Q: What does HSEsol+SOC give for the (010) surface of Hf2CoSn (space group P21/m) (3.6 Å film)?
A: The N(E) within ~0.2 eV of EF is 0.598 states/eV per atom.

Task: estimate the DFT (PBEsol) result for D019 InTi₃(101̄0) surface (space group P6₃/mmc) (film thickness 10.1 Å).
Answer: N(E) within ~0.2 eV of EF 1.452 states/eV per atom

Task: estimate the vdW-DF3-opt1 result for Pd₂Mo(100) surface (space group Cmcm) (film thickness 16.4 Å).
Answer: N(E) within ~0.2 eV of EF 0.898 states/eV per atom

Task: estimate the DFT (r2SCAN) result for Al₄CuPdCa₂(010) surface (space group Amm2) (film thickness 6.2 Å).
Answer: N(E) within ~0.2 eV of EF 0.697 states/eV per atom